wurtzite Al0.67Sc0.33N(0001) film sandwiched between Ti-terminated TiN(111) electrodes under short-circuit conditions, 8 cation planes thick, ordered alloy with zigzag chains of the rarer cation, rock-salt TiN strained to fit the film, abrupt single-domain model, polarized from bottom to top, with one added H atom in the layer of cation plane 6 from the bottom, one per 55 Å², neutral cell
functional: r2SCAN+rVV10
remark: not checked against measurements; the electrode is strained by up to 5.6%
distance from the added H to the nearest Sc (after relaxation): 2.20 Å
distance from the added H to the nearest N (after relaxation): 1.03 Å
distance from the added H to the nearest Al (after relaxation): 2.09 Å